Computed values

Calculations on Co₂AgNaO₄ (C2/m) with PBE (remark: doubtful) yield an electron band mass of 0.73 m_e. Calculations on a neutral H interstitial (Hᵢ) in ordered CdAs₀.₅P₁.₅ (C2) (supercell size: 24 atoms) with PBEsol yield a calculated largest spacing between adjacent energy levels near the Fermi level of 0.725 eV and a calculated electronic gap between occupied and empty levels of 0.000 eV. With PBEsol, we obtain for the (11-20) surface of barium silicide (BaSi₂) (P6/mmm) (thickness t = 6.2 Å) a surface energy γ of 0.61 J/m^2. With r2SCAN+D3(BJ)-ATM, we obtain for CdZn₂Mg₃S₃Se₃ (P31m) a volume of 23.4 Å3/atom.